DFT-r2SCAN run on AlCoRhNi (Pmmm) finished: density of states within about 0.2 eV of the Fermi level = 0.632 states/eV per atom, mean Fermi velocity = 3.629 10⁵ m/s, spin polarisation near the Fermi level = -58.46 %, largest spin moment on one atom = 2.006 μB